Computed values

A neutral Fe vacancy (next to 4 Fe and 6 Ga) in ScFe5Ga7 (Cm) (26-atom cell) was studied in DFT (r2SCAN), where its density of states N(E) averaged over approximately EF ± 0.4 eV equals 0.436 states/eV per atom, its spin polarization near the Fermi level equals -21.80 %, its net spin magnetisation per cell equals 20.8 Bohr magnetons and its maximum local spin moment equals 2.704 Bohr magnetons.
FeMn2CoNi8 (P-31m) was studied in DFT (r2SCAN), where its density of states N(E) averaged over approximately EF ± 0.4 eV equals 0.812 states/eV per atom, its spin polarization near the Fermi level equals -58.83 %, its GH equals 77.40 GPa, its aggregate Young's modulus Y (VRH) equals 204.0 GPa, its elastic modulus C11 equals 299.5 GPa and its elastic modulus C12 equals 151.2 GPa.